DFT results

Compound	Symmetry	Case	Theory	Result
Pd4CuIn3	P4/mmm	on the lattice of Pd4CuAl3	DFT-PBEsol	density of states within about 0.2 eV of the Fermi energy 0.303 states/eV per atom
KBr<sub>3</sub>	#166	-	rSCAN	mean atomic volume 47 Å3/atom